Calculated properties

Crystal	Symmetry	System	Theory	Remark	Highest zone-center phonon frequency [cm-1]
Ag₃Au₃Sn₂	R3m, rhombohedral	-	SevenNet-l3i5 (machine-learned potential)	without LO-TO splitting	112
Sn₃Si₇	R3m, rhombohedral	-	r2SCAN	without LO-TO splitting	486
MgZnO₂	P-6m2, hexagonal	uniaxially strained by +1.6% along [0001]	PBEsol	without LO-TO splitting	520
WTe2	-	sheet	revPBE	without LO-TO splitting	235
Ge2ZnO3	C2/m	-	SevenNet-l3i5 (machine-learned potential)	doubtful: it relaxed to a cell whose proportions differ from the given one's by over 8%; without LO-TO splitting	536
CdHgZnTe3	Cm	-	PET-OMAD-S (machine-learned potential)	without LO-TO splitting	177
CdZnSeTe	P3m1, trigonal	uniaxially strained by -3% along [1-100]	Stillinger-Weber (force field)	without LO-TO splitting	300
NaSbP2	Fd-3m	-	SevenNet-l3i5 (machine-learned potential)	without LO-TO splitting	357
HgZrCO	P3m1, trigonal	-	PBEsol	without LO-TO splitting	620
hcp Fe	P6₃/mmc, hexagonal	biaxially strained by +0.75% in the (10-10) plane	EAM (force field)	without LO-TO splitting	254
Sc₂BN₃	P6₃mc, hexagonal	-	PET-OMat-S (machine-learned potential)	without LO-TO splitting	1216
Ni6GeSi2	P-62m	-	SevenNet-0 (machine-learned potential)	without LO-TO splitting	349
Zn₄Se₃Te	P3m1, trigonal	-	SevenNet-0 (machine-learned potential)	without LO-TO splitting	207
LuFe₂B₂C	I4/mmm, tetragonal	-	PET-OMat-S (machine-learned potential)	without LO-TO splitting	1282
CdZn3S3Se	P3m1	-	vdW-DF	without LO-TO splitting	305
Ca₂SSe	P-6m2, hexagonal	-	PBE	without LO-TO splitting	223